When Y2Zn15Ga2 (R-3m) is calculated with DFT-r2SCAN, the ε_1 at 633 nm is 2.3 and the imaginary dielectric function ε_2(633 nm) is 36.
We ran DFT-r2SCAN on K2LiNbO4 (C2/m) and found that its effective mass of electrons is 0.59 m_e.
When LaYCo2Ge4 (Amm2) is calculated with DFT-r2SCAN, the number of electrons in occupied 5d states per La atom is 2.3, the band center ε_5d − E_F of occupied La states is -2.78 eV, the number of electrons in occupied 4f states per La atom is 0.2, the band center ε_4f − E_F of occupied La states is -1.68 eV, the number of electrons in occupied 4d states per Y atom is 2.1 and the band center ε_4d − E_F of occupied Y states is -2.64 eV.
When EuTiSbO6 (P312) is calculated with DFT-r2SCAN, the magnitude of the Eu spin magnetic moment with spin-orbit coupling is 5.94 μB and the net spin moment with SOC is 5.98 μB per formula unit.
We ran r2SCAN+rVV10 on Ba5La3S8 (R-3m) (remark: metallic, and in good metals electrons carry most of the heat) and found that its B/G ratio is 1.80, its longitudinal sound velocity is 4.66 km/s, its transverse sound velocity is 2.63 km/s, its Debye-averaged speed of sound is 2.93 km/s, its θ_Debye is 283 K and its lower limit of lattice thermal conductivity is 0.58 W/m-K.
We ran DFT-r2SCAN on ScPd2In4 (P4/mmm) and found that its shear modulus is 40.5 GPa, its Young modulus is 106 GPa, its Poisson's ratio is 0.31, its density is 8.33 g/cm³, its K is 94.0 GPa and its universal anisotropic index is 1.3.
We ran r2SCAN+rVV10 on Na2Po (Fm-3m) and found that its shear modulus is 10.8 GPa, its Young modulus is 27.2 GPa, its Poisson's ratio is 0.26, its density is 4.15 g/cm³, its K is 19.1 GPa and its universal anisotropic index is 0.03. Measurements on it find a density of 4.08 g/cm³ (fluorite type, calculated from lattice parameter).
We ran DFT-HSE06 on C9H9ClO (Fdd2) and found that its computed lowest direct bandgap is 4.14 eV and its computed SOC-corrected band gap is 4.14 eV.
We ran r2SCAN+rVV10 on CsSnI3 (Pnma) and found that its Bader partial charge averaged over Cs sites is 0.84 e, its Bader partial charge averaged over Sn sites is 0.97 e and its Bader partial charge averaged over I sites is -0.60 e.
When La2LuSi2 (P4/mbm) is calculated with DFT-r2SCAN, the ε_2 at 0.5 eV excluding the intraband (Drude) term is 27, the ε_2 at 0.75 eV excluding the intraband (Drude) term is 22, the ε_2 at 1 eV excluding the intraband (Drude) term is 17, the ε_2 at 1.25 eV excluding the intraband (Drude) term is 26, the ε_2 at 1.5 eV excluding the intraband (Drude) term is 31 and the ε_2 at 2 eV excluding the intraband (Drude) term is 17.
When LaAu2F8 (I422) is calculated with DFT-r2SCAN, the Curie temperature T_C is 26 K, the T_MF is 32 K, the θ_CW is 32 K and the energy width of the spin-wave spectrum is 64 meV.
When Tl2TcCl2F4 (C2/m) is calculated with DFT-r2SCAN, the θ_CW is -9.4 K.
We ran DFT-r2SCAN on ZnNi5Se8 (F-43m) and found that its formation energy is -0.39 eV atom⁻¹.
We ran r2SCAN shifted to the HSE06 gap on Cs2Zn(N3)4 (Pca2_1) and found that its RI (long-wavelength limit) is 1.76, its high-frequency dielectric constant is 3.11, its refractive index at 589 nm is 1.80, its long-wavelength Δn is 0.351, its birefringence Δn at 589 nm is 0.384 and its ν_d is 27.
We ran r2SCAN+U on LiCaPuO5 (C2/c) and found that its magnetic moment per atom is 0.00 μB per atom.
We ran r2SCAN+rVV10 on BaAg2GeTeS3 (P1) and found that its absolute value of eQV_zz/h at the germanium nucleus is 9.68 MHz, its highest NQR transition frequency for Ge is 1.50 MHz, its principal component of the electric field gradient at the tellurium site is 42.2 ×10²¹ V/m² and its (V_xx − V_yy)/V_zz at the Te site is 0.75.
When Sr6Au5As (Immm) is calculated with DFT-r2SCAN, the formation energy is -0.87 eV atom⁻¹.
We ran r2SCAN with spin–orbit coupling on CsCdAsS3 (P21/c) and found that its magnitude of the valence-band spin splitting is 0.00 meV, its valence-band spin-splitting coefficient α is 0.00 eV Å, its conduction-band spin splitting Δ_c is 0.00 meV and its spin-splitting coefficient α for conduction electrons is 0.00 eV Å.
We ran DFT-r2SCAN on Ti5IrPd4 (P4/mmm) and found that its Bader volume averaged over Ti sites is 10.4 Å^3, its Bader volume averaged over Ir sites is 20.7 Å^3 and its Bader volume averaged over Pd sites is 20.2 Å^3.
When Hf5Mn4Fe (P4/mmm) is calculated with DFT-r2SCAN, the formation energy is -0.03 eV atom⁻¹.
We ran DFT-r2SCAN on ScPdZn11 (C2/m) and found that its reflectance dip wavelength is 510 nm and its reflectance at the dip is 54 %.
We ran r2SCAN+rVV10 on LaSnSe (P4/nmm) and found that its ε_2 at 0.5 eV excluding the intraband (Drude) term is 4.8, its ε_2 at 0.75 eV excluding the intraband (Drude) term is 3.8, its ε_2 at 1 eV excluding the intraband (Drude) term is 4.5, its ε_2 at 1.25 eV excluding the intraband (Drude) term is 14, its ε_2 at 1.5 eV excluding the intraband (Drude) term is 5.6 and its ε_2 at 2 eV excluding the intraband (Drude) term is 3.9.
When Ba2CuMgSb2F14 (P-1) is calculated with r2SCAN+U, the number of electrons in occupied 5p states per Sb atom is 1.1, the centroid of the occupied Sb 5p PDOS (E_VBM = 0) is -4.58 eV, the number of electrons in occupied 2p states per F atom is 5.7 and the centroid of the occupied F 2p PDOS (E_VBM = 0) is -3.54 eV.
We ran DFT-r2SCAN on CsCdInF6 (Imma) and found that its principal component of the electric field gradient at the cesium site is -0.82 ×10²¹ V/m², its (V_xx − V_yy)/V_zz at the Cs site is 0.69, its absolute value of eQV_zz/h at the cesium nucleus is 0.068 MHz, its highest NQR transition frequency for Cs is 0.014 MHz, its principal component of the electric field gradient at the cadmium site is 6.95 ×10²¹ V/m² and its (V_xx − V_yy)/V_zz at the Cd site is 0.99.